Computed values

According to r2SCAN+rVV10, a WMo₂Se₂S₄(112̄0) slab (P3m1) has a specific surface energy of 2.01 J m⁻².
According to r²SCAN, a SrLa₂O₄(211) slab (Fd3̄m) (remark: may be polar) has a specific surface energy of 0.97 J m⁻².
At the r²SCAN level, K5AlO4 (P21/c) (temperature: 300) shows a max. principal κ_L (300 K, BTE, r2SCAN) of 1.31 W/mK, an average lattice thermal conductivity κ_L at 300 K without isotope scattering (Boltzmann transport equation, r2SCAN) of 1.10 W/mK, a Γ_4ph/Γ_total of heat-carrying phonons at 300 K (r2SCAN, BTE) of 12.7 %, a thermal-conductivity-weighted median phonon mean free path at 300 K from r2SCAN BTE calculations of 13.1 nm, a lattice thermal conductivity κ_a at 300 K from r2SCAN BTE calculations of 1.29 W/mK and a lattice thermal conductivity along the b axis at 300 K (BTE, r2SCAN) of 0.94 W/mK.
According to r2SCAN+U, rock-salt MnO (Fm-3m) has a G of 68 GPa and a Young modulus of 179 GPa. In experiments on it, the shear modulus is 67 GPa (polycrystal, 298 K) and the Young's modulus is 173 GPa (cubic, polycrystal, 293 K).